tetragonal SrAg2Ge2 (I4/mmm, tetragonal), (110) surface orientation, in-plane transport direction orthogonal to [1-11], no grain boundaries, purely diffuse surface scattering
functional: r²SCAN + a Boltzmann size-effect model
remark: not checked against measurements; its bulk resistivity comes from a calculation that missed its lab check
295 K resistivity of a square nanowire, 5 nm × 5 nm cross-section: 50.0 micro-ohm cm
295 K resistivity of a square nanowire, 10 nm × 10 nm cross-section: 31.6 micro-ohm cm
295 K resistivity of a square nanowire, 20 nm × 20 nm cross-section: 22.3 micro-ohm cm

B31 RhSi, (110)-oriented single crystal, current direction [1-10], completely diffuse boundary scattering at the surfaces
functional: r²SCAN + a Boltzmann size-effect model
remark: not checked against measurements; its bulk resistivity comes from a calculation that missed its lab check
295 K resistivity of a square nanowire, 5 nm × 5 nm cross-section: 447 micro-ohm cm
295 K resistivity of a square nanowire, 10 nm × 10 nm cross-section: 314 micro-ohm cm
295 K resistivity of a square nanowire, 20 nm × 20 nm cross-section: 250 micro-ohm cm